DFT results

Crystal	Space group	System	Method	Remark	Result
NbWAl10	P312	-	r2SCAN	doubtful	density of states within about 0.4 eV of the Fermi energy 0.265 states/eV per atom
ZrTiSi2 (1 0 0)	Pmn21	7.4 Å slab	WC	-	WF 3.76 eV
Te5Se (1 0 0)	C2	11.8 Å slab	r2SCAN+rVV10	-	VBM depth below vacuum 5.38 eV
hexagonal La2O3	P-3m1	Cl substituting for O (4-fold site), 1 in 18	SevenNet-0+D3(BJ) (machine-learned potential)	-	energy of substitution 3.18 eV
YP2	Pnma	-	PBEsol	-	theoretical energy gap 0.00 eV
L12 titanium trialuminide	-	-	EAM (force field)	doubtful: the cell and its end members may not have kept one structure	alloy formation energy referenced to the Fm-3m phases of aluminum and titanium -306.3 meV atom⁻¹
Y2LuScO6	R3	-	PBE	-	unit-cell edge length a 5.655 Å; lattice constant c 14.78 Å
Hg2ZnS3	P3m1	neutral V_Hg (site 1 of 2), 24-atom supercell, referenced to the pure elements	PET-OMat-S (machine-learned potential)	-	E_form 2.28 eV